First-principles data

| Compound | System | Theory | Remark | CQ(⁹¹Zr) [MHz] |
|---|---|---|---|---|
| monoclinic ZrO2 | Fe_Zr, charge +2, spin 3, about C1 symmetry, nucleus: Zr with 7 O at 2.04 to 2.28 Å, 3.13 Å from the atom with the most spin | DD-PBE0 on HSE06 geometries | not checked against measurements | -22.1 |